Task: estimate the DFT-r2SCAN result for Cd4Te3Se (space group Cm).
Answer: formation enthalpy -0.6 eV per atom

Q: What does DFT-PBEsol give for Zr$_{2}$Ni$_{4}$GaSb (space group P$\bar{3}$m1)?
A: The formation enthalpy is -0.6 eV per atom.

Q: What does DFT-PBEsol give for Rh2AsBi (space group P21/c)?
A: The formation enthalpy is -0.4 eV per atom.

Q: What does DFT-PBEsol give for Hf$_{2}$WGa$_{3}$ (space group R$\bar{3}$m)?
A: The formation enthalpy is -0.4 eV per atom.

Q: What does DFT-PBEsol give for orthorhombic Ag$_{3}$Sn?
A: The formation enthalpy is -0.1 eV per atom.
In experiments on it, the formation enthalpy is -16.7 kJ/mol (ε, 298 K, nominal composition Ag0.744Sn0.256, tin solution calorimetry).

Task: estimate the r²SCAN+rVV10 result for PdFeTe$_{2}$ (space group P$\bar{3}$m1) (remark: doubtful: it includes the strain energy of another functional's geometry).
Answer: formation enthalpy -0.1 eV per atom

Q: What does MACE-MPA-0 (machine-learned potential) give for Al2GeTe (space group I-42d)?
A: The formation enthalpy is -0.2 eV per atom.

Q: What does GAM give for NiIn3 (space group P42/mnm) (remark: doubtful: it includes the strain energy of another functional's geometry)?
A: The formation enthalpy is 0.1 eV per atom.